DFT results

Compound, Space group, Case, Functional, Result
HfTa2Sn, P4_2/mmc, -, "r²SCAN, intrinsic part, bands filled at 300 K", SHC for spin along the spin-current direction (r2SCAN) 246 ħ/e S/cm; σ_SH (r2SCAN) -472 ħ/e S/cm
Ru2Si, Pnma, spin-orbit: if heavy, DFT (r2SCAN), "electrical resistivity of a square nanowire 8 nm wide at 300 K (r2SCAN, with any SOC correction) 35.0 μΩ-cm"
Sc2ZrN3, I4/mmm, -, DFT (r2SCAN), mean atomic volume 11.6 Å3/atom
BiTaS2, P6_3/mmc, -, r²SCAN+rVV10, mean atomic volume 21.5 Å3/atom
Ta2MoTcNi2B4, Pmm2, -, DFT (r2SCAN), density 11.36 g/cm^3; energy above the convex hull of competing phases -26 meV per atom; cohesive energy 6.83 eV atom⁻¹; density of states at the Fermi level 0.39 per eV per atom
iron(II) molybdate (FeMoO4), P-1, "double counting: following, bands: pbesol, kelvin: 600, wavelength: 633", "PBEsol+DMFT at 600 K with no U on the anions, paramagnetic, at long wavelengths", static electronic refractive index (DFT+DMFT) 2.67
bismuth scandate (BiScO3), Pnma, -, DFT (r2SCAN), formation energy from the elements -2.53 eV atom⁻¹
Cs2RbGaOS2, P2_1/c, -, DD-r²SCANH with spin-orbit coupling, computed energy gap 5.01 eV